Calculated properties

With HSE06, we obtain for KGaSiS4 (I-4) an elastic constant C13 of 17.67 GPa, an elastic constant C33 of 33.56 GPa, an elastic constant C44 of 13.64 GPa, a Hill-averaged Poisson ratio of 0.262, a v_L (polycrystal) of 4.381 km/s and a polycrystalline shear wave velocity of 2.488 km/s. Calculations on BaBiFSr (P4/nmm) with PBEsol+D3 yield an elastic constant C13 of 22.81 GPa, an elastic constant C33 of 49.62 GPa, an elastic constant C44 of 13.43 GPa, a Hill-averaged Poisson ratio of 0.307, a v_L (polycrystal) of 2.876 km/s and a polycrystalline shear wave velocity of 1.516 km/s.